With rev-vdW-DF2, we obtain for a (110) film of MoO2 (roughly 10 Å in thickness, outermost O sites occupied by S) a work function of 5.2 eV.
Calculations on the (110) face of IrCuAl2 [Cmme] (4.3 Å thin film) with PBEsol yield a work function of 4.7 eV.
Calculations on the (110) face of V3Rh7 [C2/m] (14.5 Å thin film) with HSEsol yield a work function of 4.7 eV.
With r2SCAN+D3(BJ), we obtain for a sheet of Nb2CSe2 [P-3m1] (1 monolayer) a work function of 5.2 eV.
With HSE06, we obtain for the (010) face of TiAl5 [C2/m] (8.5 Å thin film) a work function of 3.9 eV.
With WC, we obtain for the (100) surface of BaPtPdIn2 [P4/nmm] (4.7 Å film) a work function of 2.4 eV.
Calculations on the (10-11) surface of hcp Ru [P63/mmc] (4.1 Å film) with PBEsol yield a work function of 5.1 eV. Experiment gives Ru (P63/mmc) a work function of 4.52 eV (mean of literature values, surface cleanliness less certain).
With PBEsol, we obtain for a (110) film of IrCoCuAl (roughly 8 Å in thickness, outermost Al sites occupied by Ni) a work function of 5.0 eV.
Calculations on the (10-10) surface of Ni2Zn2Ge [P-3m1] (3.4 Å film) with r2SCAN+rVV10 yield a work function of 4.5 eV.
Calculations on the (100) surface of MoB [I41/amd] (6.2 Å film) with r2SCAN+SOC yield a work function of 4.3 eV.
With r2SCAN, we obtain for the (110) face of Sc2Cu2Sn [Cmmm] (3.9 Å thin film) a work function of 3.5 eV.
Calculations on the (100) face of PdAu [Pmma] (4.7 Å thin film) with optB88-vdW yield a work function of 5.7 eV.
With r2SCAN, we obtain for the (010) surface of Ta3W2Mo [Cmmm] (20.3 Å film) a work function of 4.8 eV.
With OFR2, we obtain for a (001) film of VPd (roughly 12 Å in thickness, outermost Pd sites occupied by Ni) a work function of 4.9 eV.
Calculations on the (100) surface of Ca2Ir2Ga [Immm] (8.0 Å film) with r2SCAN yield a work function of 3.2 eV.
Calculations on the (10-10) face of AgAl5 [P-3m1] (5.0 Å thin film) with LDA yield a work function of 4.4 eV.
Calculations on the (010) face of MnFe3Co [Imm2] (5.2 Å thin film) with HSEsol yield a work function of 4.6 eV.
With HSE06, we obtain for the (110) surface of Fe3Pt2Ni5 [P4/mmm] (5.5 Å film) a work function of 4.7 eV.
Calculations on the (100) face of LaIr2Al2 [P4/nmm] (10.7 Å thin film) with optB88-vdW yield a work function of 4.1 eV.
With HISS, we obtain for the (110) surface of Sc2IrPt [P4/mmm] (6.8 Å film) a work function of 4.0 eV.
Calculations on a (001) film of Fe2Ir5Ni2 (about 11 Å thick (on the ordered crystal's own axes)) with rev-vdW-DF2 (remark: not the ground state) yield a work function of 5.3 eV.
With PBEsol, we obtain for the (11-20) face of Sc2Ir3Zn [P-3m1] (13.3 Å thin film) a work function of 4.4 eV.
With LDA, we obtain for the (001) surface of LaGa3 [C2/m] (20.8 Å film) a work function of 4.1 eV.
Calculations on the (110) face of Sc5Pd4Zn [P4/mmm] (6.9 Å thin film) with optPBE-vdW yield a work function of 3.8 eV.